Calculated properties

At the GGA-PBEsol level, Cs2CuBiF6 (Fm-3m, no. 225) shows a hole mass (harmonic mean over directions) of 1.189 m_e.
According to GGA-PBE, ordered Hf0.5Zr0.5Se2 (P21/m, no. 11) (remark: doubtful) has a hole mass (harmonic mean over directions) of 0.300 m_e.
Measurements on MnNiO3 (R-3) find an ordered moment of 2.2 μB (for Mn, neutron diffraction). According to PW91, ilmenite-type MnNiO3 (remark: not the ground state) has a hole mass (harmonic mean over directions) of 1.559 m_e and a largest spin moment on one atom of 2.898 μB.
At the GGA-PBEsol level, GaAlAs2 (Pmn21) shows a hole mass (harmonic mean over directions) of 0.155 m_e.
According to r²SCAN, ordered Ga0.75Al0.25P (P3m1, no. 156) has a hole mass (harmonic mean over directions) of 0.311 m_e.
At the r²SCAN level, MgGaSe2I (P2/m, no. 10) shows a hole mass (harmonic mean over directions) of 0.410 m_e.
At the GGA-PBEsol level, K2BaGeO4 (I-4, no. 82) (at p = 3 GPa) shows a hole mass (harmonic mean over directions) of 2.670 m_e.
At the DFT-LDA level, Sb2Se3 (Pnma) (+1.5% uniaxial strain along [010], other dimensions held) shows a hole mass (harmonic mean over directions) of 0.376 m_e.